Simulation summary

Q: What does r2SCAN ΔSCF on r2SCAN+rVV10 geometries give for a Cl atom (bonded to 2 La of the surface; accepting an H bond from O) of reacted HCl (split into Cl (on La) and H (on O)) on bare hexagonal La2O3(0001) (coverage 0.83 per nm²) (remark: not checked against measurements; other products may be lower; a little less sure, as it converged slowly)?
A: The Cl 2p3/2 binding energy shift relative to Cl bonded to H in gas-phase HCl is -4.89 eV and the Cl 2p3/2 BE shift due to final-state effects, referenced to Cl bound to H in HCl vapor is -2.59 eV.

Q: What does PBEsol ΔSCF on r2SCAN+rVV10 geometries give for a Cl atom (in Cl3HTa; bonded to Ta; Cl-Ta 2.25 Å) of the adsorbed product of the step O-TaCl4* + SiH4 → O-TaHCl3* + SiH3Cl (earlier: TaCl5 binds at O-H and loses Cl as HCl) on silanol-terminated SiO2 (α-cristobalite, (101) face) with 4.9 single ≡Si–OH sites per nm² (coverage 0.61 × 10¹⁴ cm⁻²) (remark: not checked against measurements; the product may have lower forms)?
A: The core-level Cl 2p3/2 binding-energy shift relative to Cl bonded to Ta in gaseous TaCl5, a mean over 5 such atoms is -0.31 eV.